## a free-standing (101) film of 12 cation layers cut from polar orthorhombic (Pca21) Hf0.5Zr0.5O2, polar axis c, Hf and Zr in alternate planes, bare
r²SCAN+rVV10 results
remark: not checked against measurements; it may have no barrier to the lower form; only metastable
average net cation charge from Bader analysis in cation layer 7, counted from the face with positive bound charge: 2.67 e
average net cation charge from Bader analysis in cation layer 8, counted from the face with positive bound charge: 2.67 e
average net cation charge from Bader analysis in cation layer 9, counted from the face with positive bound charge: 2.67 e
average net cation charge from Bader analysis in cation layer 10, counted from the face with positive bound charge: 2.68 e
average net cation charge from Bader analysis in cation layer 11, counted from the face with positive bound charge: 2.65 e
average net cation charge from Bader analysis in cation layer 12, counted from the face with positive bound charge: 2.59 e